Ta3Co7FeAl (P3m1) was studied in DFT-HSE06 (remark: doubtful: it includes the strain energy of another functional's geometry), where its energy of formation equals -0.13 eV per atom.
tetragonal Re1 Ru4 V5 (P4/mmm, tetragonal) was studied in rev-vdW-DF2, where its energy of formation equals -0.24 eV per atom.
Cr2NiPt5 (I4/mmm) was studied in DFT-HSE06 (remark: doubtful: it includes the strain energy of another functional's geometry), where its energy of formation equals -0.39 eV per atom.
cubic ordered Ta$_{0.5}$Nb$_{0.5}$W (Fm$\bar{3}$m, cubic) was studied in WC, where its energy of formation equals -0.07 eV per atom.
Within DFT-r2SCAN, tetragonal Cu1 Mn3 Pt12 (P4/mmm, tetragonal) is found to have an energy of formation of -0.43 eV per atom.
Within SCAN, tetragonal ordered Sn$_{0.625}$Ge$_{0.375}$O (P4mm, tetragonal) (P4mm ordered phase, 17% dissimilar pairs) (remark: doubtful: it includes the strain energy of another functional's geometry) is found to have an energy of formation of -1.26 eV per atom.
tetragonal Ni4 Pt1 (I4/mmm, tetragonal) was studied in SevenNet-l3i5 (machine-learned potential), where its energy of formation equals 0.00 eV per atom.
Within DFT-r2SCAN, monoclinic Cu3 Pt2 Rh2 (C2/m, monoclinic) is found to have an energy of formation of -0.04 eV per atom.
Within MS-PBEl, hexagonal Ga1 Si1 Ta2 (P6$_{3}$/mmc, hexagonal) (remark: doubtful: it includes the strain energy of another functional's geometry) is found to have an energy of formation of 0.03 eV per atom.
Within DFT-HSE06, Cd3Mg3Se2Te4 (Cm) is found to have an energy of formation of -0.88 eV per atom.
rhombohedral Al1 F6 Tl1 (R$\bar{3}$, rhombohedral) was studied in DFT-HSE06, where its energy of formation equals -2.79 eV per atom.
Within DFT (LDA), rhombohedral magnesium thioaluminate (R$\bar{3}$m, rhombohedral) is found to have an energy of formation of -1.32 eV per atom.
Within DFT-PBEsol, orthorhombic Co5 Cu2 Ni3 (Amm2, orthorhombic) is found to have an energy of formation of 0.07 eV per atom.
Li2SnSTe2 (P3m1) was studied in DFT (LDA) (remark: doubtful: it includes the strain energy of another functional's geometry), where its energy of formation equals -0.62 eV per atom.
GaAlNAs (P3m1) was studied in DFT-r2SCAN, where its energy of formation equals -0.37 eV per atom.
Within MACE-MPA-0 (machine-learned potential), Pd3AgSn2Sb6 (R-3) is found to have an energy of formation of -0.22 eV per atom.